Computed values

compound & system & functional & remark & result \\
\hline
a Ge dangling bond (backed by two Si and one Ge) near the interface of SiO2 on relaxed Si0.75Ge0.25(001) & 1.4 Å into the Si0.75Ge0.25 from interface 1, total charge 0, reaction: Ge• + H2 → Ge-H + H & r²SCAN + transition-state theory with a kT/h prefactor & one path at one site in one model; the released atom ends up bonded, not free; the reactants have a lower arrangement; the same calculation in HSE06 missed its lab check & log10 of the forward rate constant (s⁻¹) from the ZPE-corrected barrier at 125 °C -1.2; log10 of the forward rate constant (s⁻¹) from the ZPE-corrected barrier at 400 °C 4.8 \\
a regular O atom near the interface of amorphous SiO2 on amorphous InGaZnO4 (model 2) & 0.5 Å into the amorphous InGaZnO4 from interface 1, total charge +1, reaction: O-H → H on another O, sought towards the channel's middle & r²SCAN + transition-state theory with a kT/h prefactor & one path at one site in one model; may include a change elsewhere in the stack; not checked against measurements & log10 of the forward rate constant (s⁻¹) from the ZPE-corrected barrier at 125 °C 9.8; log10 of the forward rate constant (s⁻¹) from the ZPE-corrected barrier at 400 °C 11.3; zero-point-corrected log10 of the reverse reaction rate in s⁻¹ at 125 °C 9.9; zero-point-corrected log10 of the reverse reaction rate in s⁻¹ at 400 °C 11.4 \\
N vacancy near the Si$_3$N$_4$/GaN interface, polar faces of GaN & 3.9 Å into the GaN from interface 1, the Ga face, (0001), of GaN against Si3N4, total charge +2, reaction: H in the N vacancy → the vacancy + H on a nearby anion & r²SCAN + transition-state theory with a kT/h prefactor & one path at one site in one model; a higher saddle may be missing; not checked against measurements & log10 of the forward rate constant (s⁻¹) from the ZPE-corrected barrier at 125 °C -14.9; log10 of the forward rate constant (s⁻¹) from the ZPE-corrected barrier at 400 °C -3.3 \\
dangling bond of Si3≡Si• type near the Si(001)/HfO$_2$ interface & 0.7 Å into the Si from interface 2, the lower (001) face of Si against HfO2, total charge 0, reaction: Si• + NH3 → Si-NH2 + H & RPBE + transition-state theory with a kT/h prefactor & one path at one site in one model; the released atom ends up bonded, not free; more than one step, with one saddle converged; not checked against measurements & log10 of the forward rate constant (s⁻¹) from the ZPE-corrected barrier at 125 °C 2.3; log10 of the forward rate constant (s⁻¹) from the ZPE-corrected barrier at 400 °C 6.9; zero-point-corrected log10 of the reverse reaction rate in s⁻¹ at 125 °C -1.0; zero-point-corrected log10 of the reverse reaction rate in s⁻¹ at 400 °C 4.9 \\
an Al dangling bond (backed by three N) near the interface of Si3N4 on the polar faces of Al0.25Ga0.75N & 0.7 Å into the Al0.25Ga0.75N from interface 1, the metal face, (0001), of Al0.25Ga0.75N against Si3N4, total charge 0, reaction: among the atoms of Al-H + HF, a step that breaks Al-H and N-H and forms H-H & r²SCAN + transition-state theory with a kT/h prefactor & one path at one site in one model; a more direct path may be much lower; not checked against measurements & log10 of the forward rate constant (s⁻¹) from the ZPE-corrected barrier at 125 °C 11.0; log10 of the forward rate constant (s⁻¹) from the ZPE-corrected barrier at 400 °C 12.0; zero-point-corrected log10 of the reverse reaction rate in s⁻¹ at 125 °C 7.6; zero-point-corrected log10 of the reverse reaction rate in s⁻¹ at 400 °C 10.0 \\
Si dangling bond (three O back bonds) near the SiO$_2$/Si(001) interface (model 2) & 2.6 Å into the amorphous SiO2 from interface 1, total charge 0, reaction: Si• + H2 → Si-H + H & r²SCAN + transition-state theory with a kT/h prefactor & one path at one site in one model; the reactants have a lower arrangement; the same calculation in HSE06 missed its lab check & log10 of the forward rate constant (s⁻¹) from the ZPE-corrected barrier at 125 °C 9.4; log10 of the forward rate constant (s⁻¹) from the ZPE-corrected barrier at 400 °C 11.1 \\
O vacancy near the interface of HfO$_2$/SiO$_2$ on Si(001) & 1.1 Å into the amorphous SiO2 from interface 1, the upper (001) face of Si against SiO2, total charge 0, reaction: Si-Si + HF → Si-F + H-Si & RPBE + transition-state theory with a kT/h prefactor & one path at one site in one model; may include a change elsewhere in the stack; not checked against measurements & log10 of the forward rate constant (s⁻¹) from the ZPE-corrected barrier at 125 °C 0.3; log10 of the forward rate constant (s⁻¹) from the ZPE-corrected barrier at 400 °C 5.7; zero-point-corrected log10 of the reverse reaction rate in s⁻¹ at 125 °C -20.6; zero-point-corrected log10 of the reverse reaction rate in s⁻¹ at 400 °C -6.7 \\
•N=Si2 center near the interface of Si$_4$O$_5$N$_2$ on Si(001) & 4.6 Å into the amorphous Si4O5N2 from interface 2, total charge 0, reaction: N-H + H′2 → N-H′ + HH′ & RPBE + transition-state theory with a kT/h prefactor & one path at one site in one model; the reactants have a lower arrangement; not checked against measurements & log10 of the forward rate constant (s⁻¹) from the ZPE-corrected barrier at 125 °C -23.4; log10 of the forward rate constant (s⁻¹) from the ZPE-corrected barrier at 400 °C -8.3 \\
oxygen vacancy near the a-HfO$_2$/a-In$_3$GaZn$_2$O$_8$ interface & 2.0 Å into the amorphous HfO2 from interface 1, total charge +1, reaction: H in the O vacancy → the vacancy + H on a nearby anion & HISS + transition-state theory with a kT/h prefactor & one path at one site in one model; not checked against measurements & log10 of the forward rate constant (s⁻¹) from the ZPE-corrected barrier at 125 °C -14.1; log10 of the forward rate constant (s⁻¹) from the ZPE-corrected barrier at 400 °C -2.8 \\
a Ga dangling bond (backed by two As and one O) near the interface of Al2O3 on Ga-terminated GaAs(001) & 0.5 Å into the GaAs from interface 2, the lower cation-terminated (001) face of GaAs against Al2O3, total charge 0, reaction: Ga-H → bare Ga + H on a nearby anion & HISS + transition-state theory with a kT/h prefactor & one path at one site in one model; not checked against measurements & log10 of the forward rate constant (s⁻¹) from the ZPE-corrected barrier at 125 °C -6.9; log10 of the forward rate constant (s⁻¹) from the ZPE-corrected barrier at 400 °C 1.4 \\
a regular In-O bond near the interface of amorphous Al2O3 on amorphous In3GaZn2O8 & 1.7 Å into the amorphous In3GaZn2O8 from interface 1, total charge 0, reaction: In-O + H2 → In-H + H-O & HSE06 + transition-state theory with a kT/h prefactor & one path at one site in one model; not checked against measurements & log10 of the forward rate constant (s⁻¹) from the ZPE-corrected barrier at 125 °C 7.7; log10 of the forward rate constant (s⁻¹) from the ZPE-corrected barrier at 400 °C 10.0 \\
SiO2 on Si0.5Ge0.5(001) strained to Si & Si dangling bond (backed by two Si and one Ge, a model of the Pb1 centre) near the interface, 1.0 Å into the Si0.5Ge0.5 from interface 1, total charge 0, reaction: Si• + H2 → Si-H + H & r²SCAN + transition-state theory with a kT/h prefactor & one path at one site in one model; the same calculation in HSE06 missed its lab check & log10 of the forward rate constant (s⁻¹) from the ZPE-corrected barrier at 125 °C -1.0; log10 of the forward rate constant (s⁻¹) from the ZPE-corrected barrier at 400 °C 4.9 \\
a regular O atom near the interface of amorphous HfO2 on amorphous In2O3 & 0.3 Å into the amorphous In2O3 from interface 2, total charge +1, reaction: O-H → H on another O, sought towards the channel's middle & r²SCAN + transition-state theory with a kT/h prefactor & one path at one site in one model; not checked against measurements & log10 of the forward rate constant (s⁻¹) from the ZPE-corrected barrier at 125 °C 10.1; log10 of the forward rate constant (s⁻¹) from the ZPE-corrected barrier at 400 °C 11.5; zero-point-corrected log10 of the reverse reaction rate in s⁻¹ at 125 °C 7.1; zero-point-corrected log10 of the reverse reaction rate in s⁻¹ at 400 °C 9.7 \\
an O vacancy near the interface of amorphous Al2O3 on bixbyite In2O3(001) & 4.8 Å into the bixbyite In2O3 from interface 2, total charge 0, reaction: the O vacancy + H2 → 2 H on its cations & HSE06 + transition-state theory with a kT/h prefactor & one path at one site in one model; not checked against measurements & log10 of the forward rate constant (s⁻¹) from the ZPE-corrected barrier at 125 °C 6.0; log10 of the forward rate constant (s⁻¹) from the ZPE-corrected barrier at 400 °C 9.1; zero-point-corrected log10 of the reverse reaction rate in s⁻¹ at 125 °C -5.2; zero-point-corrected log10 of the reverse reaction rate in s⁻¹ at 400 °C 2.4 \\
Si dangling orbital (•Si≡Ge2Si) in the near-interface region of HfO$_2$/SiO$_2$ on (001)-oriented Si$_{0.75}$Ge$_{0.25}$ strained to the Si lattice & 0.6 Å into the Si0.75Ge0.25 from interface 4, the lower (001) face of Si0.75Ge0.25 against SiO2, total charge 0, reaction: Si• + HF → Si-F + H & HSE06 + transition-state theory with a kT/h prefactor & one path at one site in one model; a route with other bond changes is lower; the released atom ends up bonded, not free; not checked against measurements & log10 of the forward rate constant (s⁻¹) from the ZPE-corrected barrier at 125 °C -5.7; log10 of the forward rate constant (s⁻¹) from the ZPE-corrected barrier at 400 °C 2.1; zero-point-corrected log10 of the reverse reaction rate in s⁻¹ at 125 °C -7.1; zero-point-corrected log10 of the reverse reaction rate in s⁻¹ at 400 °C 1.3 \\
oxygen vacancy near the a-La$_2$O$_3$/a-SiO$_2$ interface & 1.8 Å into the amorphous La2O3 from interface 1, total charge 0, reaction: the O vacancy + H2 → 2 H on its cations & r²SCAN+rVV10 + transition-state theory with a kT/h prefactor & one path at one site in one model; a lower spin state wasn't relaxed; not checked against measurements & log10 of the forward rate constant (s⁻¹) from the ZPE-corrected barrier at 125 °C 10.8; log10 of the forward rate constant (s⁻¹) from the ZPE-corrected barrier at 400 °C 11.9 \\
an As dangling bond (backed by one As, one Ga and one In) near the interface of Al2O3 on As-terminated In0.5Ga0.5As(001) & 1.4 Å into the In0.5Ga0.5As from interface 2, the lower As-terminated (001) face of In0.5Ga0.5As against Al2O3, total charge +1, reaction: As-H + H in a bond of the channel → bare As + H2 & HISS + transition-state theory with a kT/h prefactor & one path at one site in one model; the bonds that change differ from those named; an end point may not be fully relaxed; more than one step, with one saddle converged; the reactants have a lower arrangement; not checked against measurements & log10 of the forward rate constant (s⁻¹) from the ZPE-corrected barrier at 125 °C -11.9; log10 of the forward rate constant (s⁻¹) from the ZPE-corrected barrier at 400 °C -1.5 \\
O vacancy near the interface of a-HfO$_2$ on ML WS$_2$ & 2.1 Å into the amorphous HfO2 from interface 1, total charge +1, reaction: H in the O vacancy → the vacancy + H on a nearby anion & r²SCAN+rVV10 + transition-state theory with a kT/h prefactor & one path at one site in one model; not checked against measurements & log10 of the forward rate constant (s⁻¹) from the ZPE-corrected barrier at 125 °C -18.1; log10 of the forward rate constant (s⁻¹) from the ZPE-corrected barrier at 400 °C -5.2 \\
oxygen vacancy near the a-Al$_2$O$_3$/a-InGaZnO$_4$ interface & 1.4 Å into the amorphous Al2O3 from interface 2, total charge 0, reaction: the O vacancy + H2 → 2 H on its cations & HSE06 + transition-state theory with a kT/h prefactor & one path at one site in one model; not checked against measurements & log10 of the forward rate constant (s⁻¹) from the ZPE-corrected barrier at 125 °C -3.4; log10 of the forward rate constant (s⁻¹) from the ZPE-corrected barrier at 400 °C 3.5; zero-point-corrected log10 of the reverse reaction rate in s⁻¹ at 125 °C -12.0; zero-point-corrected log10 of the reverse reaction rate in s⁻¹ at 400 °C -1.6 \\
oxygen vacancy near the a-HfO$_2$/a-InGa$_3$Zn$_2$O$_8$ interface & 5.8 Å into the amorphous HfO2 from interface 1, total charge +1, reaction: H in the O vacancy → the vacancy + H on a nearby anion & HSE06 + transition-state theory with a kT/h prefactor & one path at one site in one model; may include a change elsewhere in the stack; not checked against measurements & log10 of the forward rate constant (s⁻¹) from the ZPE-corrected barrier at 125 °C -19.4; log10 of the forward rate constant (s⁻¹) from the ZPE-corrected barrier at 400 °C -6.0 \\
regular Si-N bond near the interface of nitrided SiO2 on 4H-SiC(11-20) & 0.8 Å into the 4H-SiC from interface 1, total charge 0, reaction: among the atoms of Si-N + H2O, a step that breaks Si-O and O-H and forms Si-O, Si-O and N-H & r²SCAN + transition-state theory with a kT/h prefactor & one path at one site in one model; a more direct path may be much lower; not checked against measurements & log10 of the forward rate constant (s⁻¹) from the ZPE-corrected barrier at 125 °C -9.0; log10 of the forward rate constant (s⁻¹) from the ZPE-corrected barrier at 400 °C 0.2; zero-point-corrected log10 of the reverse reaction rate in s⁻¹ at 125 °C -1.7; zero-point-corrected log10 of the reverse reaction rate in s⁻¹ at 400 °C 4.5 \\
a Si dangling bond (backed by three Si) near the interface of Si2N2O on Si(001) & 1.0 Å into the Si from interface 2, total charge +1, reaction: Si-H + H on an anion → bare Si + H2 & HISS + transition-state theory with a kT/h prefactor & one path at one site in one model; the H2 is bound to the site; the same calculation in HSE06 missed its lab check & log10 of the forward rate constant (s⁻¹) from the ZPE-corrected barrier at 125 °C 2.9; log10 of the forward rate constant (s⁻¹) from the ZPE-corrected barrier at 400 °C 7.2; zero-point-corrected log10 of the reverse reaction rate in s⁻¹ at 125 °C 10.2; zero-point-corrected log10 of the reverse reaction rate in s⁻¹ at 400 °C 11.6 \\
an As dangling bond (backed by three Ga) near the interface of HfO2 on GaAs(110) & 1.2 Å into the GaAs from interface 2, the lower (110) face of GaAs against HfO2, total charge 0, reaction: As• + H2 → As-H + H & r²SCAN + transition-state theory with a kT/h prefactor & one path at one site in one model; the released atom ends up bonded, not free; not checked against measurements & log10 of the forward rate constant (s⁻¹) from the ZPE-corrected barrier at 125 °C 4.7; log10 of the forward rate constant (s⁻¹) from the ZPE-corrected barrier at 400 °C 8.3; zero-point-corrected log10 of the reverse reaction rate in s⁻¹ at 125 °C 4.5; zero-point-corrected log10 of the reverse reaction rate in s⁻¹ at 400 °C 8.1 \\
•N=Si2 center near the interface of Si$_3$N$_4$ on Si(001) & 0.1 Å into the amorphous Si3N4 from interface 1, total charge 0, reaction: N• + H2 → N-H + H & r²SCAN+rVV10 + transition-state theory with a kT/h prefactor & one path at one site in one model; the released atom ends up bonded, not free; a carrier stays in the bands, so the reacting atoms have another charge; not checked against measurements & log10 of the forward rate constant (s⁻¹) from the ZPE-corrected barrier at 125 °C 6.7; log10 of the forward rate constant (s⁻¹) from the ZPE-corrected barrier at 400 °C 9.4; zero-point-corrected log10 of the reverse reaction rate in s⁻¹ at 125 °C -1.5; zero-point-corrected log10 of the reverse reaction rate in s⁻¹ at 400 °C 4.6 \\
O dangling bond (backed by one Ge) near the interface of GeO2 on Ge(001) & 5.0 Å into the amorphous GeO2 from interface 2, total charge 0, reaction: O-H → bare O + H on a nearby anion & HISS + transition-state theory with a kT/h prefactor & one path at one site in one model; not checked against measurements & log10 of the forward rate constant (s⁻¹) from the ZPE-corrected barrier at 125 °C -13.1; log10 of the forward rate constant (s⁻¹) from the ZPE-corrected barrier at 400 °C -2.2 \\
near-interface O vacancy in a-SiO$_2$/β-Ga$_2$O$_3$($\bar{2}$01) & 1.0 Å into the β-Ga2O3 from interface 1, total charge +1, reaction: H in the O vacancy → the vacancy + H on a nearby anion & HISS + transition-state theory with a kT/h prefactor & one path at one site in one model; not checked against measurements & log10 of the forward rate constant (s⁻¹) from the ZPE-corrected barrier at 125 °C -15.1; log10 of the forward rate constant (s⁻¹) from the ZPE-corrected barrier at 400 °C -3.4; zero-point-corrected log10 of the reverse reaction rate in s⁻¹ at 125 °C 9.1; zero-point-corrected log10 of the reverse reaction rate in s⁻¹ at 400 °C 10.9 \\
an O vacancy near the interface of amorphous HfO2 on amorphous SiO2 & 5.5 Å into the amorphous HfO2 from interface 1, total charge +1, reaction: H in the O vacancy → the vacancy + H on a nearby anion & HSE06 + transition-state theory with a kT/h prefactor & one path at one site in one model; not checked against measurements & log10 of the forward rate constant (s⁻¹) from the ZPE-corrected barrier at 125 °C -22.4; log10 of the forward rate constant (s⁻¹) from the ZPE-corrected barrier at 400 °C -7.7 \\
oxygen vacancy near the a-ZrO$_2$/a-SiO$_2$ interface & 1.2 Å into the amorphous ZrO2 from interface 1, total charge +1, reaction: H in the O vacancy → the vacancy + H on a nearby anion & HSE06 + transition-state theory with a kT/h prefactor & one path at one site in one model; an end point may not be fully relaxed; more than one step, with one saddle converged; not checked against measurements & log10 of the forward rate constant (s⁻¹) from the ZPE-corrected barrier at 125 °C -20.0; log10 of the forward rate constant (s⁻¹) from the ZPE-corrected barrier at 400 °C -6.3 \\
oxygen vacancy near the a-HfO$_2$/a-InGaZnO$_4$ interface & 1.1 Å into the amorphous HfO2 from interface 1, total charge +2, reaction: H in the O vacancy + H on a nearby anion → the vacancy + H2 & HISS + transition-state theory with a kT/h prefactor & one path at one site in one model; the H2 is bound to the site; not checked against measurements & log10 of the forward rate constant (s⁻¹) from the ZPE-corrected barrier at 125 °C 4.4; log10 of the forward rate constant (s⁻¹) from the ZPE-corrected barrier at 400 °C 8.1 \\
intact Zn–O bond near the amorphous Al$_2$O$_3$/amorphous InGa$_3$Zn$_2$O$_8$ interface & 1.6 Å into the amorphous InGa3Zn2O8 from interface 1, total charge 0, reaction: Zn-O + H2 → Zn-H + H-O & HSE06 + transition-state theory with a kT/h prefactor & one path at one site in one model; not checked against measurements & log10 of the forward rate constant (s⁻¹) from the ZPE-corrected barrier at 125 °C 7.6; log10 of the forward rate constant (s⁻¹) from the ZPE-corrected barrier at 400 °C 10.0; zero-point-corrected log10 of the reverse reaction rate in s⁻¹ at 125 °C 10.4; zero-point-corrected log10 of the reverse reaction rate in s⁻¹ at 400 °C 11.7 \\
O vacancy near the interface of a-HfO$_2$ on ML MoS$_2$ & 6.1 Å into the amorphous HfO2 from interface 1, total charge +1, reaction: H in the O vacancy → the vacancy + H on a nearby anion & r²SCAN+rVV10 + transition-state theory with a kT/h prefactor & one path at one site in one model; not checked against measurements & log10 of the forward rate constant (s⁻¹) from the ZPE-corrected barrier at 125 °C -21.7; log10 of the forward rate constant (s⁻¹) from the ZPE-corrected barrier at 400 °C -7.3 \\
threefold-coordinated Ga atom with one dangling bond and three N neighbours, near the interface between SiO$_2$ and the polar faces of GaN & 0.7 Å into the GaN from interface 1, the Ga face, (0001), of GaN against SiO2, total charge 0, reaction: Ga-H + H2O → Ga-OH + H2 & r²SCAN+rVV10 + transition-state theory with a kT/h prefactor & one path at one site in one model; an end point may not be fully relaxed; more than one step, with one saddle converged; not checked against measurements & log10 of the forward rate constant (s⁻¹) from the ZPE-corrected barrier at 125 °C -20.1; log10 of the forward rate constant (s⁻¹) from the ZPE-corrected barrier at 400 °C -6.4 \\